DFT results

PbSi₄C₅ [I4̄] by DFT-PBEsol => low-frequency dielectric constant 12.7
PdCs₂Se₂ [Immm], at the lattice parameters of Cs₂PdS₂ by DFT-PBEsol => low-frequency dielectric constant 9.3
BeZn3Se4 [P-43m] by DFT (r2SCAN) => low-frequency dielectric constant 9.1
CaSr₂B₂O₆ [C2/m] by DFT (r2SCAN) => low-frequency dielectric constant 11.5
KLiTe [Pnma] by DFT (r2SCAN) => low-frequency dielectric constant 9.2
CsAsO₃ [Pmmn] by DFT-PBEsol => low-frequency dielectric constant 11.0
chalcopyrite CuAlS2 [I-42d], +1% uniaxial strain along [001] by r²SCAN+D3(BJ) => low-frequency dielectric constant 7.9 [lab value: unstrained CuAlS2 (I-42d): static permittivity 7]
BiYNa₂O₄ [P2/m], P = 2.5 GPa by DFT (r2SCAN) (remark: doubtful: two programs disagree under PBEsol) => low-frequency dielectric constant 50.8